Simulation summary

When LaRu2BGe2 (space group P4/mmm) is calculated with r²SCAN, the formation energy is -0.60 eV atom⁻¹.
We ran OFR2 on Ga2Al3PN4 (space group R3m) and found that its DOS within ~0.2 eV of EF is 0.081 states/eV per atom.
When delafossite ScCuO2 (space group R-3m) (+1.5% isotropic strain within the (11-20) plane) is calculated with PBEsol+U, the E_strained − E_unstrained is 5.242 meV per atom and the mean in-plane normal stress in the tension-positive convention is 4.803 GPa.
We ran r²SCAN on In2Ga2AsP3 (space group Pmm2) and found that its theoretical density is 4.737 g/cm³, its nearest-neighbor distance averaged over all atoms is 2.441 Å, its cell parameter a is 4.033 Å, its lattice constant b is 4.046 Å, its c-axis length is 11.54 Å and its avg. NN distance at the P site (4 neighbors) is 2.469 Å.